Simulation summary

According to vdW-DF2, a (311)-oriented surface of purple plague (AuAl2) (space group No. 225) (16.3 Å thin film) has an electron work function of 4.8 eV.
According to HISS, As2S2Se (space group No. 14) has an average electron effective mass of 0.54 m₀.
At the r2SCAN level, the (11-20) surface of InGa3P3Sb (space group P3m1) (10.1 Å film) shows an average nearest-neighbour interatomic distance of 2.398 Å, a film thickness measured between the outermost atomic centers of 9.133 Å and a shortest interatomic distance of 2.278 Å.
According to rev-vdW-DF2, tantalum niobium tungsten selenide (Ta2NbWSe8) (space group No. 25) has a density of states within about 0.4 eV of the Fermi energy of 0.578 states/eV per atom.
According to r2SCAN, a v(Si) (q = 0) center (site 4 of 5) in Ge7Si5 (space group No. 6) (24-atom simulation cell, Ge-rich chemical potentials) has a formation energy of 2.7 eV.
At the PET-OMAD-S (machine-learned potential) level, AsGa5InNP4 (space group No. 146) shows a mean atomic volume of 20 Å^3/atom.
At the r2SCAN+SOC level, the Pt-Ag compound PtAg2 (space group No. 164) (remark: doubtful: it includes the strain energy of another functional's geometry) shows a formation enthalpy of 0.0 eV/atom.
According to PBEsol+DMFT, the (110) surface of CoNi4 (space group I4/m) (7.8 Å film) has a largest persistent d-electron local moment in the paramagnet of 1.322 μ_B, a largest instantaneous d-shell moment m_inst of 1.763 μ_B and a quasi-particle mass in units of the bare band mass of 3.052.
According to HSE06, a neutral Cu interstitial in ScMnF5 (space group C2/c) (28-atom cell, from the pure elements) (remark: doubtful: it includes the strain energy of another functional's geometry) has a formation energy of 3.1 eV.
At the HSE06 level, ordered Y2Si0.5Ge0.5S (space group No. 119) shows a density of states within about 0.4 eV of the Fermi energy of 0.146 states/eV per atom.
According to r2SCAN+rVV10, cobalt gallium boride (Co21Ga2B6) (space group No. 225) has a formation enthalpy of -0.1 eV/atom.
At the LDA level, Sn2HgSeTe2 (space group C2) shows a density of states within about 0.4 eV of the Fermi energy of 0.382 states/eV per atom.
According to r2SCAN, an Ag(Mo) center in rhombohedral molybdenum diboride (1/8 substitution) has a density of states within about 0.4 eV of the Fermi energy of 0.305 states/eV per atom.
According to rMS-RPBEl, GaSe2TeY4 (space group No. 10) has a density of states within about 0.4 eV of the Fermi energy of 0.368 states/eV per atom.
At the LDA level, Sb substituting for Si in Ba3SiO5 (space group P-43m) (1 in 4) (remark: doubtful: it includes the strain energy of another functional's geometry) shows a ΔE_sub of 6.8 eV.
At the PBEsol level, a Te(Cl) center (site 2 of 2) in nickel dichloride (space group No. 186) (1/16 substitution) shows a cell spin magnetic moment of 14.96 μ_B and a maximum spin magnetic moment on a single atom of 1.422 μ_B.